| Formula | Space group | System | Functional | Remark | Result |
|---|---|---|---|---|---|
| WMoSi4 | - | (010) film, about 8 Å thick ({001} on the underlying tetragonal axes), with As for the outermost Si | DFT (PBEsol) | doubtful | density of states within about 0.2 eV of the Fermi energy 0.778 states/eV per atom |
| Ir2SbAsS2 | P2_1, no. 4 | Sn substituting for Sb (Sn_{Sb}), 1 in 4 | DFT (PBEsol) | - | a 5.909 Å; b lattice parameter 5.911 Å; lattice parameter c 5.914 Å; average distance from the dopant site to its 4 nearest neighbors 2.558 Å; volumetric strain based on volume per atom 0.056 % |